[r2SCAN+rVV10] amorphous Si3N4 with 4.3 NH2 and 4.3 NH per nm², etch step (*N)2(*NH)Si(NH2) + HF(g) + NH3(g) → (*N)2(*NH)SiF + NH3(g) + NH3(g) (HF replacing NH2, with NH3 as the proton's relay), at the Si that starts bonded to N at 1.71, N at 1.71, N at 1.81 and N at 1.85 Å, whose 1.71 Å bond breaks, 1.16 nm² cell (remark: one patch of a glass that a learned potential made; one site of one small amorphous model; the surface is metastable, as it has a lower form): change in zero-point energy from the separated reactants to the transition state = 0.22 eV